| compound | symmetry | theory | result |
|---|---|---|---|
| Rh₅MoZr₆ | Cmmm | r2SCAN | ε″ (interband, 0.5 eV) 79; ε″ (interband, 0.75 eV) 43; ε″ (interband, 1 eV) 33; ε″ (interband, 1.25 eV) 31; ε″ (interband, 1.5 eV) 24; ε″ (interband, 2 eV) 20 |
| Ba2Pd5Si4 | Cmce | r2SCAN | shortest Pd–Si bond length 2.40 Å; shortest Ba–Pd bond length 3.24 Å |